Cd5Zn5S8Te2 (space group P1), Sb substituting for Cd (site 5 of 5), 1 in 10
functional: r²SCAN
net spin moment of the cell: 1 μB
largest spin moment on one atom: 0.305 μB

ordered inverse spinel TiMg₂O₄, bismuth dopant on a titanium site (BiTi), 1 in 4
functional: PBEsol
remark: doubtful
net spin moment of the cell: 0.227 μB
largest spin moment on one atom: 0.042 μB

SnSi₁₀C (space group Pm), neutral silicon monovacancy (VSi) (site 7 of 10), 48-atom cell
functional: HSE06
remark: doubtful: the moment doesn't fit the electron count, so bands are partly filled on this k-mesh
net spin moment of the cell: 0.500 μB
largest spin moment on one atom: 0.099 μB

RhSn2 (space group I4/mcm), Cr substituting for Rh, 1 in 8
functional: r²SCAN
remark: doubtful
net spin moment of the cell: 2.856 μB

NiLaO₃ (space group R-3c), strontium dopant on a lanthanum site (SrLa), 1 in 8
functional: HSE06
net spin moment of the cell: 7 μB
largest spin moment on one atom: 1.153 μB

YCuO3 (space group Pnma), neutral O interstitial, 40-atom cell
functional: PBEsol+U
net spin moment of the cell: 0.000 μB
largest spin moment on one atom: 0.174 μB

BaInVF6 (space group P3m1), neutral Ba interstitial, 27-atom cell
functional: r²SCAN
net spin moment of the cell: 8 μB
largest spin moment on one atom: 2.170 μB

NaCoF3 (space group Cmcm), O substituting for F (site 1 of 2), 1 in 18
functional: AK13
net spin moment of the cell: 19 μB
largest spin moment on one atom: 2.921 μB

AlIn₇As₈ (space group R3m), neutral arsenic monovacancy (VAs) (site 7 of 8), 48-atom cell
functional: HSEsol
remark: doubtful
net spin moment of the cell: 1 μB

GaCr₂Ti₂S₈ (space group Imm2), selenium dopant on a sulfur site (SeS) (next to 2 Cr, 1 Ga and 1 Ti), 1 in 16
functional: M06-SX
net spin moment of the cell: 14 μB
largest spin moment on one atom: 3.163 μB

CuO (space group P4₂/mmc), cobalt dopant on a copper site (CoCu), 1 in 16
functional: HISS
net spin moment of the cell: 2 μB
largest spin moment on one atom: 2.553 μB

La₂OS₂ (space group Ibam), nitrogen dopant on an oxygen site (NO), 1 in 6
functional: PBEsol
net spin moment of the cell: 0.998 μB
largest spin moment on one atom: 0.395 μB

cubic CdSe (space group F-43m), ruthenium dopant on a cadmium site (RuCd), 1 in 16
functional: PBEsol
remark: doubtful: the moment doesn't fit the electron count, so bands are partly filled on this k-mesh
net spin moment of the cell: 1.75 μB
largest spin moment on one atom: 0.990 μB

ilmenite NbLiO₃, indium dopant on a niobium site (InNb), 1 in 8
functional: PBEsol
net spin moment of the cell: 2 μB
largest spin moment on one atom: 0.349 μB

NiMg₂O₃ (space group P-3m1), neutral oxygen monovacancy (VO) (next to 3 Mg and 3 Ni), 54-atom cell
functional: r²SCAN
remark: doubtful
net spin moment of the cell: 16.07 μB

RbKAuSb (space group Ama2), neutral H interstitial, 32-atom cell
functional: PBEsol
remark: doubtful
net spin moment of the cell: 0.490 μB
largest spin moment on one atom: 0.046 μB

CoLaN₃ (space group P-1), neutral cobalt monovacancy (VCo), 30-atom cell
functional: mBEEF
remark: doubtful: the moment doesn't fit the electron count, so bands are partly filled on this k-mesh
net spin moment of the cell: 4.869 μB
largest spin moment on one atom: 1.277 μB

Tl₂BaS₂ (space group R-3m), zinc dopant on a thallium site (ZnTl), 1 in 14
functional: LDA
net spin moment of the cell: 0.990 μB
largest spin moment on one atom: 0.209 μB

Ta3Nb2Fe (space group Cmmm), neutral Ta-on-Nb antisite, 24-atom cell
functional: r2SCAN+rVV10
remark: doubtful
net spin moment of the cell: 2.269 μB

LaRbS₂ (space group R-3m), neutral sulfur monovacancy (VS), 28-atom cell
functional: PBEsol
remark: doubtful: the moment doesn't fit the electron count, so bands are partly filled on this k-mesh
net spin moment of the cell: 0.769 μB
largest spin moment on one atom: 0.026 μB

MgAl2O4 (space group Cmcm), P substituting for Mg, 10% P
functional: r²SCAN
net spin moment of the cell: 1 μB
largest spin moment on one atom: 0.272 μB

Zr₃HfS₆Se₂ (space group P1), neutral sulfur monovacancy (VS) (site 3 of 6), 24-atom cell
functional: r2SCAN+D3(BJ)-ATM
remark: doubtful: the moment doesn't fit the electron count, so bands are partly filled on this k-mesh
net spin moment of the cell: 1.732 μB
largest spin moment on one atom: 0.275 μB

zinc-blende MgTe, bromine dopant on a tellurium site (BrTe), 1 in 27
functional: optPBE-vdW
remark: doubtful: the moment doesn't fit the electron count, so bands are partly filled on this k-mesh
net spin moment of the cell: 0.747 μB
largest spin moment on one atom: 0.014 μB

PtIr₆Fe (space group P4/mmm), neutral iron monovacancy (VFe), 32-atom cell
functional: rMS-RPBEl
remark: doubtful
net spin moment of the cell: 7.839 μB